{"compound": "non-polar orthorhombic (Pbcn) Hf0.75Zr0.25O2 with Ge on 3.12% of the cation sites", "system": "stress-free, one quasi-random Hf23Zr8GeO64 cell", "method": "r²SCAN+rVV10", "average QTAIM atomic charge of Ge [e]": 2.55, "average QTAIM atomic charge of Hf [e]": 2.74, "average QTAIM atomic charge of Zr [e]": 2.71, "average QTAIM atomic charge of O [e]": -1.36}